| formula | space group | case | functional | r2SCAN superconducting coherence length in the clean limit, including any spin-orbit correction [nm] | λ⟨ω²⟩ (r2SCAN, with any SOC correction) [meV²] |
|---|---|---|---|---|---|
| Ge2Te3 | P-31m, trigonal | spin-orbit: if heavy | Eliashberg theory (on r²SCAN's linear response, with PBEsol's spin-orbit correction) | 193 | 80 |